{"compound": "α-cristobalite SiO2(101) with a single-silanol density of 4.9 nm⁻²", "system": "reaction O-Ta(NMe2)3(OH)* + H2O → O-Ta(NMe2)2(OH)2* + HNMe2 (co-reactant's ligand exchange; following O-H* + Ta(NMe2)5 → O-Ta(NMe2)4* + HNMe2 and then O-Ta(NMe2)4* + H2O → O-Ta(NMe2)3(OH)* + HNMe2; the grafted Ta is bonded to one O of the surface), 1.63 nm² supercell", "method": "r2SCAN+rVV10", "length of the new Ta-O bond in the product [Å]": 1.95, "length of the new H-O bond in the product [Å]": 0.98}